Simulation summary

- bare Rh(111), surface Rh atom (bonded to 9 Rh, and to Hf of the adsorbate; level with the adsorbate-free surface's top heavy atom) beside the adsorbed product of the step Hf(NMe2)4 → Hf(NMe2)3* + NMe2*, coverage 1.01 per nm²: r²SCAN ΔSCF on r²SCAN+rVV10 geometries (remark: its lab check passed, but had no case like this; the product may have lower forms) Rh 3d5/2 core-level binding energy (CLBE, Fermi-level reference, aligned to one measured peak) 306.95 eV, Rh 3d5/2 core-level shift with respect to the substrate line -0.27 eV, initial-state contribution to the Rh 3d5/2 core-level shift relative to the substrate peak -0.51 eV, final-state contribution to the Rh 3d5/2 core-level shift relative to the substrate peak 0.24 eV